First-principles data

crystal, space group, theory, remark, formation energy [eV/atom]
C₇H₇NO₂Se₄, "P2₁/c, no. 14", rMS-RPBEl, doubtful: it includes the strain energy of another functional's geometry, 0.00
Pd₆CdSb, "P4/mmm, no. 123", PET-OMAD-S (machine-learned potential), -, -0.38
ZrPt₂Se₆, "P-31m, no. 162", DFT (LDA), doubtful: it includes the strain energy of another functional's geometry, -0.60
CoNi5, P4/mmm, r²SCAN-L, doubtful: it includes the strain energy of another functional's geometry, 0.00